First-principles data

Calculations on GaN, layered hexagonal, buckling suppressed by constraint, cation-site dopants Ca (16.7%) and Sn (16.7%) (cell and ions relaxed to zero stress, single Ga32Ca8Sn8N48 SQS cell) with HSE06 on r²SCAN+rVV10 geometries (remark: this method missed its lab check) yield a calculated band gap (counting any defect levels) of 1.57 eV.

Calculations on diffusion of the O interstitial or interstitialcy along the Σ5 (310)[001] symmetric tilt grain boundary in rock-salt TiN with r2SCAN (remark: not checked against measurements) yield a migration barrier (along [001]) of 2.82 eV, a migration barrier (along [1-30]) of 2.70 eV, a migration barrier in the easiest direction minus the bulk's of 1.64 eV and a migration barrier in the easiest direction minus the bulk's, plus the segregation energy of -3.18 eV.

Calculations on the yttrium-hydrogen pair (Y_Zr–H_i) in ordered Hf0.5Zr0.5O2 (No. 7) (polar orthorhombic phase, Hf and Zr in alternate (001) planes, charge -1, spin 1/2, about C1 symmetry, nucleus: Zr with 7 O at 2.11 to 2.28 Å and 1 H at 2.50 Å, with the most spin) with DD-PBE0 on HSE06 geometries (remark: hardly checked against measurements for such a metal; this charge is never the stable one; the orbital term is left out, and may be large; the isotropic part lacks core polarization) yield an axial ⁹¹Zr hyperfine coupling b (A∥ = a + 2b) of -18.2 MHz.

With harmonic transition-state theory on RPBE//rev-vdW-DF2, we obtain for the reaction Al(CH3CH(CH2)CH3)3Cl* + Ni(tmeda)Cl* → Ni(CH3CH(CH2)CH3)(tmeda)Cl* + Al(CH3CH(CH2)CH3)2Cl* on Al-terminated Ni2Al3(10-11) (tmeda: tetramethylethylenediamine) (remark: only an estimate, as no saddle converged; further bonds break past the saddle) a log10 of the forward rate constant in s⁻¹ (200 °C, per site at unit coverages) of -19.2, a log10 of the forward rate constant in s⁻¹ (300 °C, per site at unit coverages) of -13.7, a log10 of the forward rate constant in s⁻¹ (400 °C, per site at unit coverages) of -9.9 and a log10 of the backward rate constant in s⁻¹ (300 °C, per site at unit coverages) of 7.3.

With r²SCAN+rVV10//rev-vdW-DF2, we obtain for the reaction Ta(NH3)Cp(CO)2* → TaCp(CO)2* + NH3* on N-terminated ε-TaN(10-11) (remark: the same calculation in rev-vdW-DF2 missed its lab check; a bond is so stretched that an adsorbate may be little more than its pieces; a pose with a barely broken bond is lower; further bonds break past the saddle) an activation barrier from the adsorbed reactant of 0.57 eV.

Calculations on the reaction SnCl2(g) → SnCl2* (addition to dangling bonds; the Sn atom bridges the two sites) at neighbouring atoms of two dimers in one row (bare Ge and bare Ge) on 2×1 reconstruction of the clean Ge(001) surface (surface supercell of 2.56 nm²) with transition-state theory on r²SCAN+rVV10 (remark: this method missed its lab check on barriers; a barrierless path may exist; a lower path may exist; the saddle may be that of another motion) yield a log10 of the rate constant of crossing the barrier in s⁻¹ (from the adsorbed state, 300 °C) of 8.3, a log10 of the rate constant of crossing the barrier in s⁻¹ (from the adsorbed state, 400 °C) of 9.0 and a log10 of the rate constant of crossing the barrier in s⁻¹ (from the adsorbed state, 500 °C) of 9.5.

Calculations on gaseous TaF4(NH2) (name: amidotetrafluorotantalum) with binary-encounter-Bethe (BEB) theory on G0W0 levels//ωB97X-D3(BJ) (remark: not checked against measurements) yield a total electron-impact ionization cross section at 12 eV of 0.0370 Å², a total electron-impact ionization cross section at 15 eV of 0.293 Å², a total electron-impact ionization cross section at 20 eV of 2.05 Å², a total electron-impact ionization cross section at 30 eV of 5.45 Å², a total electron-impact ionization cross section at 50 eV of 8.96 Å² and a total electron-impact ionization cross section at 70 eV of 10.4 Å².

Calculations on Fe on Ga's site next to Li on Ga's site in beta-Ga2O3 (C2/m) (charge +1, spin 3, on the Ga site with 4 O at a mean 1.84 Å and the Ga site with 6 O at a mean 2.00 Å, about C1 symmetry, nucleus: Ga with 4 O at 1.82 to 1.90 Å, 5.42 Å from the atom with the most spin) with r²SCAN on HSE06 geometries (remark: the isotropic part lacks core polarization; in a test radical the isotropic part was over 25% off the all-electron value) yield an isotropic ⁶⁹Ga hyperfine coupling a of -13.7 MHz and an axial ⁶⁹Ga hyperfine coupling b (A∥ = a + 2b) of 0.22 MHz.

With r2SCAN, we obtain for an O atom (bonded to 2 In and 2 Zn; 3.56 Å from the defect) at an O vacancy (charge 0; the missing O was bonded to 3 In and 1 Zn; nearest metals Zn at 1.7 Å, In at 2.0 Å, In at 2.2 Å, In at 2.8 Å and Zn at 3.0 Å) in a-In–Ga–Zn–O with cation ratio In:Ga:Zn = 5:1:3 (remark: such values missed their lab check; a learned potential made the glass; it may ionize in a larger cell) a quadrupole coupling C_Q of ¹⁷O of 2.41 MHz and a field-gradient asymmetry η of 0.52.

Calculations on Ge-Ge bond cleavage by HF in the germanium cluster model Ge(OH)2F-GeH3 in water (3 extra explicit H2O, [etchant] = 1 M, associative alternative to the lowest pathway found) with LC-ωPBE-D3(BJ)/SMD//B3LYP-D4 (remark: this method missed its lab check; the vibrations don't confirm a saddle; ωB97M-V's barriers for Ge and SiGe are far above those from measured etch rates) yield a Gibbs energy barrier at 25 °C (largest rise from the reactants or any minimum reached first) of 190.8 kJ/mol.

Calculations on the selenium-vacancy pair (SeAs–VAs) in zinc blende GaAs (No. 216) (net magnetization 1 μB (q = +1), 0 μB (q = 0)) with DD-r²SCAN (remark: one charge is never the lowest (negative U); such values missed their lab check) yield a vertical emission energy if radiative (electron capture at charge +1) of 0.59 eV and a vertical photoionization energy (hole release from charge +1) of 0.76 eV.

Calculations on a vacant O lattice site in c-In2O3 (charge state q = 0) with r²SCAN + T-matrix (remark: not checked against measurements; a lower structure may have been missed; this charge state may not be the stable one) yield a lowest resonant phonon-scattering frequency (sharp or broad, from the scattering phase shifts) of 2.0 THz.

With optB88-vdW//rev-vdW-DF2, we obtain for AlH(CH3) adsorbed on Al/Ir-terminated IrAl(110) precovered with 2.9 PF3 per nm² (1.02 nm² cell) (remark: the same calculation in rev-vdW-DF2 missed its lab check on clean surfaces; a bond is so stretched that an adsorbate may be little more than its pieces) a formation energy (against Al(s) and CH4(g)) of -1.70 eV and a change in adsorption energy from the clean surface (positive if weaker) of 0.14 eV.

Calculations on the etch reaction SrF2(s) + 2 iPrOH(g) → Sr(OiPr)2(g) + 2 HF(g) of SrF2 in its bulk form (Fm-3m) with HSE06-D3(BJ)//r²SCAN+rVV10 (remark: only r2SCAN+rVV10 has a lab check's verdict) yield an overall reaction energy per atom removed of 5.90 eV.

With harmonic transition-state theory on r²SCAN+rVV10//rev-vdW-DF2, we obtain for the surface reaction Si3H8* → SiH3SiH2SiH2* + H* on silicon-terminated CoSi2(111) precovered with 6.3 CH2CHCH2/nm² (A = 1.12 nm²) (remark: the same calculation in rev-vdW-DF2 missed its lab check on clean surfaces' barriers; the surface itself rearranges; the barrier may be too high, as the path starts above the reactants' lowest state; the layer rearranges into a higher form than its reference, and a lower one may exist; the search may have missed a lower arrangement of the layer; a lower path may have been missed; only an estimate, as no saddle converged) a log10 of the forward rate constant in s⁻¹ (200 °C) of -5.2, a log10 of the forward rate constant in s⁻¹ (300 °C) of -2.4 and a log10 of the forward rate constant in s⁻¹ (400 °C) of -0.4.

With r²SCAN+rVV10, we obtain for the band of the O-H stretch of hydrogen-bonded OH bonded to Si (the 3rd highest in wavenumber of 4 such; one mode per cell) at the reacting site before the step Si-O-H* + HfCl4 → Si-O-HfCl3* + HCl (earlier: SiCl4 binds at O-H and loses Cl as HCl, then H2O replaces the grafted group's Cl with OH, releasing HCl (three times)) on OH-terminated α-cristobalite SiO2(101) with 4.9 single Si-OH groups per nm² (simulation cell of 1.6 nm²) (remark: such values missed their lab check in r2SCAN+rVV10) a harmonic wavenumber of 3493 cm-1 and a harmonic wavenumber with D in place of H of 2544 cm-1.

Calculations on a 6-atom Re cluster on bare MgO(100) (unreacted with the surface) with HSE06+D3(BJ)//r²SCAN+rVV10 (remark: the same calculation in r2SCAN+rVV10 missed its lab check) yield an energy of the heaped or upright form less the flat-lying form of -2.26 eV.

With HSE06 on r²SCAN geometries, we obtain for an O atom (bonded to 2 In and 1 Ga; 2.83 Å from the defect) at an O vacancy with one H 2.6 Å away (charge -1; as H on metal; the missing O was bonded to 2 In and 1 Ga; the metals nearest to the vacant site are Ga at 1.6 Å, In at 1.9 Å, In at 2.0 Å, Ga at 3.6 Å and In at 3.7 Å) in amorphous In-Ga oxide (In:Ga = 1:1) (remark: such values missed their lab check; a learned potential made the glass; metals trap two of the electrons, and in HSE06 such forms are almost never as stable as charge +1) a quadrupole coupling C_Q of ¹⁷O of 5.30 MHz.

Calculations on the product complex for the gas-phase ligand-exchange reaction TiHI3 + AlH3 → TiH2I2 + AlH2I (calculated as a singlet) with PW6B95-D3(BJ)//ωB97X-D3(BJ) (remark: not checked against measurements) yield an enthalpy at 298 K relative to the separated reactants of -139.2 kJ/mol.

Calculations on O2 adsorbed on the clean Ru(10-10) surface (molecularly adsorbed at 1.09 per nm²) with r²SCAN+rVV10 (remark: at best metastable, as a reacted form is lower in r2SCAN+rVV10) yield a deformation energy of the surface of 0.26 eV, a deformation energy of the adsorbate of 1.20 eV, an interaction energy of the deformed adsorbate and surface of -3.59 eV, a nonlocal dispersion term of the adsorption energy of -0.20 eV, a zero-point energy change on adsorption of 0.03 eV and a highest harmonic wavenumber of the adsorbate of 857 cm-1.

Calculations on 4H-SiC(11-20) with 22.4 F per nm² adsorbed onto the initially bare surface (cell area 1.07 nm²) with r²SCAN+rVV10 (remark: a rebuilt layer, which a real surface needn't reach; this method missed its lab check on level shifts) yield a shift of the vacuum level from the unmodified surface (against the potential deep in the slab) of 1.56 eV.

With HSE06, we obtain for a-La2O3/a-HfO2 interface with a nearby oxygen vacancy (site with 1 Hf and 3 La neighbors in amorphous La2O3, 0.5 Å away from interface 1) (remark: one site in one model; this method missed its lab check) a transition level above valence band of amorphous La2O3 (+1/0) of 3.68 eV, a transition level below conduction band of amorphous La2O3 (+1/0) of 1.05 eV, a transition level above valence band of amorphous HfO2 (+1/0) of 4.36 eV and a transition level below conduction band of amorphous HfO2 (+1/0) of 1.19 eV.

Calculations on an O vacancy with 2 La in place of 2 Hf beside it near the interface of amorphous HfO2 on amorphous In2O3 (5.4 Å into the amorphous HfO2 from interface 1) with HISS (remark: one site in one model; a metastable level in HSE06; involves a charge at which the stack's own anions bond to each other; the same calculation in HSE06 missed its lab check) yield a transition level above valence band of amorphous In2O3 (+2/+1) of 2.41 eV.

With HSE06 on r²SCAN geometries, we obtain for an O atom (bonded to 2 In and 1 Ga; 3.26 Å from the defect) at an O vacancy holding one H (charge +1; as H on metal; the missing O was bonded to 3 In and 1 Zn; nearest metals In at 1.8 Å, Zn at 2.0 Å, In at 2.2 Å, Ga at 3.5 Å and Zn at 3.7 Å) in a-In–Ga–Zn–O with cation ratio In:Ga:Zn = 2:1:2 (remark: such values missed their lab check; a learned potential made the glass; includes a lasting rearrangement of the glass) a quadrupole coupling C_Q of ¹⁷O of 5.72 MHz.